the reaction Ir(cod)(Cp)* + O* → Ir(cyclo[CCH2CH2CHCHCH2CH2CH])(Cp)* + OH* on Ir(100), cod: 1,5-cyclooctadiene; RPBE//rev-vdW-DF2 (remark: this method puts whole depositions too far uphill; an adsorbate's ring lies on the surface, and has nearly left its metal); reaction energy with each species adsorbed separately -2.04 eV
O loss from adsorbed O3 to give O2* and O* on Rh(211) after preadsorption of 1.7 C5H5 per nm², slab area 1.78 × 10⁻¹⁴ cm² per cell; rev-vdW-DF2 (remark: not checked against measurements; an adsorbed state may be short-lived; it may split as it lands; the search may have missed a lower arrangement of the layer); reaction energy with each species adsorbed separately -2.86 eV